Within DD-RSH-CAM, Cd on C's site in 3C-SiC (F-43m) is found to have a nearest-neighbour distance d$_{NN}$ of Cd (neighbour: Si), charge +4 of 2.42 angstrom, a cadmium displacement from the lattice site in the +4 charge state of 0.01 angstrom, a nearest-neighbour distance d$_{NN}$ of Cd (neighbour: Si), charge +3 of 2.37 angstrom, a cadmium displacement from the lattice site in the +3 charge state of 0.35 angstrom, a nearest-neighbour distance d$_{NN}$ of Cd (neighbour: Si), charge +2 of 2.37 angstrom and a cadmium displacement from the lattice site in the +2 charge state of 0.41 angstrom.